First-principles data

With HSE06 on r²SCAN+rVV10 geometries, we obtain for tetragonal (P42/nmc) HfO2:Al,F with Al at a cation-site fraction of 6.25% and F at an anion-site fraction of 3.12% (fully relaxed, single Hf30Al2O62F2 SQS) (remark: not checked against measurements) a highest filled level relative to the polar Pca21 phase's (aligned at the anions) of -0.06 eV and a lowest empty level relative to the polar Pca21 phase's (aligned at the anions) of -0.03 eV.

With scalar-relativistic r²SCAN, we obtain for an isolated pair of neutral Na and Ir atoms (lowest electronic state found, classical scattering by the repulsive part of the potential, Na striking Ir at rest, by laboratory energy) (remark: not checked against measurements) a nuclear stopping cross section (at 112 eV) of 76.7 eV Å², a nuclear stopping cross section (at 336 eV) of 141 eV Å², a nuclear stopping cross section (at 1120 eV) of 242 eV Å² and a nuclear stopping cross section (at 3359 eV) of 363 eV Å².